Computed values

- Mo3Al8 (space group No. 12), vacant Al site adjacent to O at an interstitial site, Al(4i) vacancy, first neighbor Mo at 2.55 Å, β = 101°: RPBE + defect scattering theory (remark: not checked against measurements; only the initial slope, as a whole at.% may add far less; may not be converged with the cell's size) isotropic average of the dilute-limit defect resistivity per at.% 3990 μΩ cm per at.%